DFT results

monoclinic hafnium oxide, Ba_Hf-Sr_Hf
functional: DFT (r2SCAN)
binding energy Eb (energy released on pairing) for Ba_Hf²⁻ + Sr_Hf²⁻ ⇌ (Ba_Hf–Sr_Hf)⁴⁻: -0.29 eV

w-aluminum nitride, Ge_Al-H_i
functional: PBE0
binding energy Eb (energy released on pairing) for Ge_Al⁺ + H_i⁺ ⇌ (Ge_Al–H_i)²⁺: -0.51 eV
binding energy Eb (energy released on pairing) for Ge_Al⁺ + H_i⁻ ⇌ (Ge_Al–H_i)⁰: 0.56 eV
binding energy Eb (energy released on pairing) for Ge_Al⁻ + H_i⁻ ⇌ (Ge_Al–H_i)²⁻: -0.11 eV

α-quartz silica, As_Si-F_O
functional: DFT (r2SCAN)
binding energy Eb (energy released on pairing) for As_Si⁺ + F_O⁺ ⇌ (As_Si–F_O)²⁺: -1.04 eV
binding energy Eb (energy released on pairing) for As_Si⁻ + F_O⁺ ⇌ (As_Si–F_O)⁰: 4.10 eV
binding energy Eb (energy released on pairing) for As_Si⁻ + F_O⁻ ⇌ (As_Si–F_O)²⁻: 0.59 eV

c-silicon, Ga_Si-H_i
functional: hybrid DFT (HSE06)
binding energy Eb (energy released on pairing) for Ga_Si⁻ + H_i⁺ ⇌ (Ga_Si–H_i)⁰: 1.00 eV

β-gallium oxide (space group C2/m, #12), Ca_Ga-Si_Ga
functional: DFT (r2SCAN)
binding energy Eb (energy released on pairing) for Ca_Ga⁰ + Si_Ga⁺ ⇌ (Ca_Ga–Si_Ga)⁺: 0.33 eV
binding energy Eb (energy released on pairing) for Ca_Ga⁻ + Si_Ga⁺ ⇌ (Ca_Ga–Si_Ga)⁰: 0.62 eV

c-boron nitride, O_N-Si_B
functional: DFT (r2SCAN)
binding energy Eb (energy released on pairing) for O_N⁺ + Si_B⁺ ⇌ (O_N–Si_B)²⁺: -0.91 eV
binding energy Eb (energy released on pairing) for O_N⁻ + Si_B⁺ ⇌ (O_N–Si_B)⁰: 1.94 eV

rutile GeO2 (space group P42/mnm), Ga on Ge's site next to a vacancy of O
functional: hybrid DFT (HSE06)
binding energy Eb (energy released on pairing) for Ga_Ge⁻ + v_O²⁺ ⇌ (Ga_Ge–v_O)⁺: 1.08 eV
binding energy Eb (energy released on pairing) for Ga_Ge⁻ + v_O⁰ ⇌ (Ga_Ge–v_O)⁻: 0.35 eV

monoclinic zirconia, Ga_Zr-F_i
functional: DFT (r2SCAN)
remark: F_i can rearrange into a lower defect
binding energy Eb (energy released on pairing) for Ga_Zr⁻ + F_i⁻ ⇌ (Ga_Zr–F_i)²⁻: 0.21 eV

alpha-alumina (space group R-3c, #167), C_Al-v_O
functional: hybrid DFT (HSE06)
remark: C_Al–v_O can rearrange into a lower defect
binding energy Eb (energy released on pairing) for EF at midgap: 1.88 eV
binding energy Eb (energy released on pairing) for neutral defects: 1.94 eV

monoclinic HZO (HfZrO4) (space group Pc, #7), F_O-W_Hf, atomically ordered alloy
functional: PBE0
binding energy Eb (energy released on pairing) for F_O⁺ + W_Hf²⁺ ⇌ (F_O–W_Hf)³⁺: -0.41 eV
binding energy Eb (energy released on pairing) for F_O⁺ + W_Hf⁺ ⇌ (F_O–W_Hf)²⁺: -0.24 eV
binding energy Eb (energy released on pairing) for F_O⁺ + W_Hf⁰ ⇌ (F_O–W_Hf)⁺: 0.00 eV
binding energy Eb (energy released on pairing) for F_O⁺ + W_Hf⁻ ⇌ (F_O–W_Hf)⁰: 0.32 eV
binding energy Eb (energy released on pairing) for F_O⁺ + W_Hf²⁻ ⇌ (F_O–W_Hf)⁻: 0.62 eV

4H-silicon carbide (space group P6_3mc, #186), substitutional As on the Si site adjacent to substitutional vanadium on the Si site
functional: DFT (r2SCAN)
binding energy Eb (energy released on pairing) for As_Si⁺ + V_Si⁺ ⇌ (As_Si–V_Si)²⁺: -0.45 eV
binding energy Eb (energy released on pairing) for As_Si⁺ + V_Si⁰ ⇌ (As_Si–V_Si)⁺: 0.05 eV
binding energy Eb (energy released on pairing) for As_Si⁺ + V_Si⁻ ⇌ (As_Si–V_Si)⁰: 0.48 eV

A-type lanthanum oxide, Ge_La-Y_La
functional: DFT (r2SCAN)
remark: Ge_La–Y_La(-1) has rearranged away from the named sites; the host may rearrange around Ge_La–Y_La(-1)
binding energy Eb (energy released on pairing) for Ge_La⁻ + Y_La⁰ ⇌ (Ge_La–Y_La)⁻: 0.07 eV

c-indium oxide, Mo_In-Zn_In
functional: hybrid DFT (HSE06)
binding energy Eb (energy released on pairing) for EF at midgap: 1.39 eV
binding energy Eb (energy released on pairing) for EF at the CBM: 0.74 eV
binding energy Eb (energy released on pairing) for neutral defects: 2.53 eV

rutile tin dioxide, In_Sn-Zn_Sn
functional: hybrid DFT (HSE06)
remark: the host may rearrange around In_Sn–Zn_Sn(0)
binding energy Eb (energy released on pairing) for In_Sn⁰ + Zn_Sn⁰ ⇌ (In_Sn–Zn_Sn)⁰: 1.35 eV

alpha-gallium nitride, Li_Ga-Sc_Ga
functional: DFT (r2SCAN)
binding energy Eb (energy released on pairing) for Li_Ga⁰ + Sc_Ga⁰ ⇌ (Li_Ga–Sc_Ga)⁰: 0.05 eV
binding energy Eb (energy released on pairing) for Li_Ga⁻ + Sc_Ga⁰ ⇌ (Li_Ga–Sc_Ga)⁻: 0.07 eV
binding energy Eb (energy released on pairing) for Li_Ga²⁻ + Sc_Ga⁰ ⇌ (Li_Ga–Sc_Ga)²⁻: 0.10 eV

beta-silicon nitride, Hf_Si-Si_N
functional: hybrid DFT (HSE06)
remark: some electrons of Hf_Si–Si_N(-3) may be the host's own; some electrons of Hf_Si(-2) may be the host's own
binding energy Eb (energy released on pairing) for EF at the CBM: -0.04 eV

zincblende SiGe (space group F-43m, #216), P_Si-P_Si, atomically ordered alloy
functional: DFT (r2SCAN)
remark: P_Si–P_Si(+2) can rearrange into a lower defect; P_Si–P_Si can rearrange into a lower defect; P_Si(+1) can rearrange into a lower defect
binding energy Eb (energy released on pairing) for P_Si⁺ + P_Si⁺ ⇌ (P_Si–P_Si)²⁺: -0.28 eV

cubic calcium fluoride (CaF2) (space group Fm-3m, #225), v_Ca-v_F
functional: hybrid DFT (HSE06)
remark: the host may rearrange around v_Ca(0)
binding energy Eb (energy released on pairing) for neutral defects: 7.02 eV

monoclinic IGZO (InGaZnO4) (space group P2/m, #10), Al_Ga-N_O, atomically ordered alloy
functional: hybrid DFT (HSE06)
remark: the host may rearrange around N_O(+2)
binding energy Eb (energy released on pairing) for Al_Ga⁰ + N_O²⁺ ⇌ (Al_Ga–N_O)²⁺: 0.36 eV

germanium-I, B_Ge-B_Ge
functional: hybrid DFT (HSE06)
binding energy Eb (energy released on pairing) for EF at the VBM: -0.73 eV
binding energy Eb (energy released on pairing) for EF at midgap: -0.73 eV
binding energy Eb (energy released on pairing) for EF at the CBM: -0.73 eV
binding energy Eb (energy released on pairing) for neutral defects: -0.73 eV

MgO (space group Fm-3m), B on Mg's site next to Ti on Mg's site
functional: PBE0
remark: B_Mg–Ti_Mg can rearrange into a lower defect
binding energy Eb (energy released on pairing) for B_Mg⁺ + Ti_Mg²⁺ ⇌ (B_Mg–Ti_Mg)³⁺: 0.08 eV
binding energy Eb (energy released on pairing) for B_Mg⁺ + Ti_Mg⁺ ⇌ (B_Mg–Ti_Mg)²⁺: 0.12 eV
binding energy Eb (energy released on pairing) for B_Mg⁺ + Ti_Mg⁰ ⇌ (B_Mg–Ti_Mg)⁺: 0.19 eV
binding energy Eb (energy released on pairing) for B_Mg⁰ + Ti_Mg⁰ ⇌ (B_Mg–Ti_Mg)⁰: 0.16 eV
binding energy Eb (energy released on pairing) for B_Mg⁻ + Ti_Mg⁰ ⇌ (B_Mg–Ti_Mg)⁻: 0.60 eV

2H-molybdenum disulfide, Cl_S-O_S
functional: hybrid DFT (HSE06)
binding energy Eb (energy released on pairing) for EF at the VBM: 0.09 eV
binding energy Eb (energy released on pairing) for EF at midgap: 0.09 eV
binding energy Eb (energy released on pairing) for EF at the CBM: 0.17 eV
binding energy Eb (energy released on pairing) for neutral defects: 0.17 eV